DFT results

| Crystal | Space group | Case | Functional | Enthalpy of formation [eV per atom] |
|---|---|---|---|---|
| La2ScAlO6 | P4/mmm | 1 + 1 superlattice | SevenNet-0 (machine-learned potential) | -3.35 |